transition-state theory on r²SCAN+rVV10 run on clean, unfunctionalized surface of amorphous HfO₂, bis(ethylbenzene)molybdenum adsorbed, 1.19 nm² supercell (remark: crowded by its periodic images; one patch of a glass that a learned potential made) finished: E_a(molecular desorption, 250 °C) in the Arrhenius rate law = 1.50 eV, log10 A (s⁻¹), molecular desorption, 250 °C = 18.8, base-10 logarithm of the rate constant for desorption of the intact molecule in s⁻¹ at 150 °C = 0.9, base-10 logarithm of the rate constant for desorption of the intact molecule in s⁻¹ at 250 °C = 4.4, base-10 logarithm of the rate constant for desorption of the intact molecule in s⁻¹ at 350 °C = 6.7, base-10 logarithm of the rate constant for desorption of the intact molecule in s⁻¹ at 450 °C = 8.3
transition-state theory on ωB97M-V//r²SCAN+rVV10 run on amorphous SiO2 with 4.1 OH per nm², triisobutylaluminium adsorbed on a full inhibitor layer of (dimethylamino)trimethylsilane (bound by SiMe3(NMe2) + H* → SiC3H9* + C2H7N; 2.8 per nm²), less one molecule per cell,, 1.45 nm² cell (remark: not checked against measurements; one patch of a glass that a learned potential made; the slab has a lower form; with estimated vibrations) finished: E_a(molecular desorption, 250 °C) in the Arrhenius rate law = 1.17 eV, base-10 logarithm of the rate constant for desorption of the intact molecule in s⁻¹ at 150 °C = 6.9, base-10 logarithm of the rate constant for desorption of the intact molecule in s⁻¹ at 250 °C = 9.6, base-10 logarithm of the rate constant for desorption of the intact molecule in s⁻¹ at 350 °C = 11.4
transition-state theory on rev-vdW-DF2//r²SCAN+rVV10 run on clean W(110) surface, HfCl4 adsorbed on a full inhibitor layer of aniline (bound by aniline → C6H6N* + ½ H2; 2.7 per nm²), less one molecule per cell,, 1.48 nm² supercell (remark: not checked against measurements; with estimated vibrations) finished: E_a(molecular desorption, 250 °C) in the Arrhenius rate law = 2.25 eV, base-10 logarithm of the rate constant for desorption of the intact molecule in s⁻¹ at 150 °C = -8.5, base-10 logarithm of the rate constant for desorption of the intact molecule in s⁻¹ at 250 °C = -3.4, base-10 logarithm of the rate constant for desorption of the intact molecule in s⁻¹ at 350 °C = 0.1
transition-state theory on HSE06-D3(BJ)//r²SCAN+rVV10 run on hydroxylated rutile SnO₂(110) (4.7 terminal and 4.7 bridging OH per nm²), bis(cyclopentadienyl)ruthenium adsorbed, 1.29 nm² supercell (remark: not checked against measurements; an electron probably moves on adsorption; sensitive to the slab's thickness) finished: E_a(molecular desorption, 250 °C) in the Arrhenius rate law = 0.61 eV, base-10 logarithm of the rate constant for desorption of the intact molecule in s⁻¹ at 150 °C = 9.1, base-10 logarithm of the rate constant for desorption of the intact molecule in s⁻¹ at 250 °C = 10.5, base-10 logarithm of the rate constant for desorption of the intact molecule in s⁻¹ at 350 °C = 11.5, base-10 logarithm of the rate constant for desorption of the intact molecule in s⁻¹ at 450 °C = 12.1
transition-state theory on optB88-vdW//r²SCAN+rVV10 run on bare Ru(0001), bis(ethylcyclopentadienyl)ruthenium adsorbed on a full inhibitor layer of benzoic acid (bound by PhCOOH → C7H5O2* + ½ H2; 1.9 per nm²), 1.57 nm² cell (remark: not checked against measurements; with estimated vibrations) finished: E_a(molecular desorption, 250 °C) in the Arrhenius rate law = 1.01 eV, base-10 logarithm of the rate constant for desorption of the intact molecule in s⁻¹ at 150 °C = 6.2, base-10 logarithm of the rate constant for desorption of the intact molecule in s⁻¹ at 250 °C = 8.5, base-10 logarithm of the rate constant for desorption of the intact molecule in s⁻¹ at 350 °C = 10.1
transition-state theory on rev-vdW-DF2//r²SCAN+rVV10 run on clean Mo(110) surface, MoO2Cl2 adsorbed on a full inhibitor layer of 1-octanethiol (bound by OctSH → C8H17S* + ½ H2; 5.9 per nm²), less one molecule per cell,, 1.54 nm² supercell (remark: not checked against measurements; it binds more strongly between the inhibitors; the adsorbed precursor has a lower state, perhaps behind a barrier; the reference layer relaxed to a lower form; with estimated vibrations) finished: E_a(molecular desorption, 400 °C) in the Arrhenius rate law = 0.46 eV, base-10 logarithm of the rate constant for desorption of the intact molecule in s⁻¹ at 250 °C = 11.9, base-10 logarithm of the rate constant for desorption of the intact molecule in s⁻¹ at 400 °C = 13.0
transition-state theory on r²SCAN+rVV10 run on clean TiN(100) surface, SiH3(NSi2H6) adsorbed on a full inhibitor layer of aniline (bound by aniline → C6H6N* + ½ H2; 4.5 per nm²), less one molecule per cell,, 1.78 nm² supercell (remark: not checked against measurements; with estimated vibrations) finished: E_a(molecular desorption, 250 °C) in the Arrhenius rate law = 1.22 eV, log10 A (s⁻¹), molecular desorption, 250 °C = 20.0, base-10 logarithm of the rate constant for desorption of the intact molecule in s⁻¹ at 150 °C = 5.4, base-10 logarithm of the rate constant for desorption of the intact molecule in s⁻¹ at 250 °C = 8.2, base-10 logarithm of the rate constant for desorption of the intact molecule in s⁻¹ at 350 °C = 10.1
transition-state theory on r²SCAN+rVV10 run on clean Pt(111) surface, tricarbonyl(trimethylenemethane)ruthenium adsorbed on a full inhibitor layer of 3-hexyne (bound by hexyne → C6H9* + ½ H2; 3.0 per nm²), 1.67 nm² supercell (remark: not checked against measurements; with estimated vibrations) finished: E_a(molecular desorption, 250 °C) in the Arrhenius rate law = 0.53 eV, log10 A (s⁻¹), molecular desorption, 250 °C = 17.6, base-10 logarithm of the rate constant for desorption of the intact molecule in s⁻¹ at 150 °C = 11.2, base-10 logarithm of the rate constant for desorption of the intact molecule in s⁻¹ at 250 °C = 12.4
transition-state theory on optB88-vdW//r²SCAN+rVV10 run on clean Cu(111) surface, tetraisopropoxohafnium adsorbed on a full inhibitor layer of acetic acid (bound by AcOH → C2H3O2* + ½ H2; 6.7 per nm²), less one molecule per cell,, 1.48 nm² supercell (remark: not checked against measurements; with estimated vibrations) finished: E_a(molecular desorption, 250 °C) in the Arrhenius rate law = 1.02 eV, base-10 logarithm of the rate constant for desorption of the intact molecule in s⁻¹ at 150 °C = 7.7, base-10 logarithm of the rate constant for desorption of the intact molecule in s⁻¹ at 250 °C = 10.1, base-10 logarithm of the rate constant for desorption of the intact molecule in s⁻¹ at 350 °C = 11.6
transition-state theory on r²SCAN+rVV10 run on GaN(0001) with 3/4 ML OH and 1/4 ML H₂O on the top-layer Ga atoms, MoO2Cl2 adsorbed, 1.05 nm² supercell (remark: not checked against measurements; includes a rearrangement of the surface; the polar slab has an unscreened field; the slab has a lower form) finished: E_a(molecular desorption, 250 °C) in the Arrhenius rate law = 1.58 eV, log10 A (s⁻¹), molecular desorption, 250 °C = 19.6, base-10 logarithm of the rate constant for desorption of the intact molecule in s⁻¹ at 150 °C = 0.8, base-10 logarithm of the rate constant for desorption of the intact molecule in s⁻¹ at 250 °C = 4.4, base-10 logarithm of the rate constant for desorption of the intact molecule in s⁻¹ at 350 °C = 6.9, base-10 logarithm of the rate constant for desorption of the intact molecule in s⁻¹ at 450 °C = 8.6
transition-state theory on HSE06-D3(BJ)//r²SCAN+rVV10 run on amorphous Si3N4 with 4.3 NH2 and 4.3 NH per nm², tris(methylcyclopentadienyl)yttrium adsorbed, 1.16 nm² cell (remark: not checked against measurements; one patch of a glass that a learned potential made; the reference surface relaxed to a lower form; the slab has a lower form) finished: E_a(molecular desorption, 250 °C) in the Arrhenius rate law = 1.49 eV, base-10 logarithm of the rate constant for desorption of the intact molecule in s⁻¹ at 150 °C = 1.7, base-10 logarithm of the rate constant for desorption of the intact molecule in s⁻¹ at 250 °C = 5.1, base-10 logarithm of the rate constant for desorption of the intact molecule in s⁻¹ at 350 °C = 7.4, base-10 logarithm of the rate constant for desorption of the intact molecule in s⁻¹ at 450 °C = 9.0
transition-state theory on r²SCAN+rVV10 run on amorphous MoO3 with 4.1 OH per nm² (a model of molybdenum's native oxide), carrying the product of O-H* + Ru(tmm)(CO)3 → O-Ru(CO)3(tmm·H)*, H2 adsorbed, 1.46 nm² supercell (remark: not checked against measurements; one patch of a glass that a learned potential made) finished: E_a(molecular desorption, 250 °C) in the Arrhenius rate law = 0.15 eV, log10 A (s⁻¹), molecular desorption, 250 °C = 12.5, base-10 logarithm of the rate constant for desorption of the intact molecule in s⁻¹ at 150 °C = 10.7, base-10 logarithm of the rate constant for desorption of the intact molecule in s⁻¹ at 250 °C = 11.0, base-10 logarithm of the rate constant for desorption of the intact molecule in s⁻¹ at 350 °C = 11.3, base-10 logarithm of the rate constant for desorption of the intact molecule in s⁻¹ at 450 °C = 11.4